First-principles data

1. InF3 bulk phase (R-3c), etch reaction InF3(s) + 3 HI(g) → InI3(g) + 3 HF(g): RPBE//r2SCAN+rVV10 (remark: only r2SCAN+rVV10 has a lab check's verdict) energy of the overall reaction per atom removed -0.73 eV
2. Cu(111) with a single adatom, reaction Cu* + HCl(g) + pyridine(g) → CuCl(py)(g) + 0.5 H2(g) (py = pyridine) at the added Cu atom (originally bonded to 3 Cu), periodic surface cell, 1.37 nm² in area: RPBE//r2SCAN+rVV10 (remark: not checked against measurements) energy of the overall reaction per atom removed -0.90 eV
3. SnF4(001), reaction Sn* + 4 F* + 2 HNMe2(g) → Sn vacancy + SnF2(NMe2)2(g) + 2 HF(g) at a top Sn atom (originally bonded to 6 F), 1.65 nm² cell: HSE06-D3(BJ)//r2SCAN+rVV10 (remark: r2SCAN+rVV10 missed its lab check on which materials etch) energy of the overall reaction per atom removed 4.71 eV
4. MgO bulk phase (Fm-3m), etch reaction MgO(s) + 2 Hacac(g) → Mg(acac)2(g) + H2O(g): ωB97M-V//r2SCAN+rVV10 (remark: only r2SCAN+rVV10 has a lab check's verdict) energy of the overall reaction per atom removed 0.25 eV
5. fluorinated α-Al2O3(0001) with 15.3 F/nm², reaction Al* + 3 F* + 3 SiCl4(g) → Al vacancy + AlCl3(g) + 3 SiFCl3(g) at a top Al atom (originally bonded to 3 O and 3 F), periodic surface cell, 1.37 nm² in area: HSE06-D3(BJ)//r2SCAN+rVV10 (remark: r2SCAN+rVV10 missed its lab check on which materials etch) energy of the overall reaction per atom removed 3.77 eV
6. NiCl2(10-14) facet, reaction Ni* + 2 Cl* + 2 N2H4(g) → Ni vacancy + NiCl2(N2H4)2(g) at a top Ni atom (originally bonded to 5 Cl), periodic surface cell, 1.44 nm² in area: HSE06-D3(BJ)//r2SCAN+rVV10 (remark: not checked against measurements; another spin state is close in energy) energy of the overall reaction per atom removed 0.83 eV
7. LaF3(0001) facet, reaction La* + 3 F* + en(g) → La vacancy + LaF3(en)(g) (en = ethylenediamine) at a top La atom (originally bonded to 9 F), periodic surface cell, 1.33 nm² in area: rev-vdW-DF2//r2SCAN+rVV10 (remark: not checked against measurements) energy of the overall reaction per atom removed 3.84 eV
8. HfF4(100) surface with one added formula unit of HfF4, reaction Hf* + 4 F* + 4 Al(CH3)3(g) → Hf(CH3)4(g) + 4 AlF(CH3)2(g) at the added Hf atom (originally bonded to 6 F), periodic surface cell, 1.52 nm² in area: ωB97M-V//r2SCAN+rVV10 (remark: r2SCAN+rVV10 missed its lab check on which materials etch) energy of the overall reaction per atom removed 3.28 eV
9. bulk LiF (Fm-3m), etch reaction LiF(s) + Hacac(g) → Li(acac)(g) + HF(g): HSE06-D3(BJ)//r2SCAN+rVV10 (remark: only r2SCAN+rVV10 has a lab check's verdict) energy of the overall reaction per atom removed 2.36 eV
10. amorphous HfO2 with 6.7 F/nm², reaction Hf* + 4 F* + 2 Si(CH3)3(OCH3)(g) → Hf vacancy + HfF2(OCH3)2(g) + 2 SiF(CH3)3(g) at a top Hf atom (originally bonded to 5 F and 1 O), periodic surface cell, 1.19 nm² in area: RPBE//r2SCAN+rVV10 (remark: r2SCAN+rVV10 missed its lab check on which materials etch; one patch of a glass that a learned potential made; the surface is metastable, as it has a lower form) energy of the overall reaction per atom removed 1.20 eV
11. fluorinated wurtzite ZnO(10-10), with 11.9 F per nm², reaction Zn* + 2 F* + CH3CN(g) → Zn vacancy + ZnF2(CH3CN)(g) at a top Zn atom (originally bonded to 4 F and 1 O), 1.34 nm² cell: ωB97M-V//r2SCAN+rVV10 (remark: not checked against measurements; the surface is metastable, as it has a lower form) energy of the overall reaction per atom removed 2.03 eV
12. amorphous AlOF, reaction Al* + 3 F* + Al(CH3)3(g) → Al vacancy + AlF2(CH3)(g) + AlF(CH3)2(g) at a top Al atom (originally bonded to 4 F and 2 O), in a rebuilt form of the surface, 1.39 nm² cell: rev-vdW-DF2//r2SCAN+rVV10 (remark: r2SCAN+rVV10 missed its lab check on which materials etch; one site of one small amorphous model) energy of the overall reaction per atom removed 4.24 eV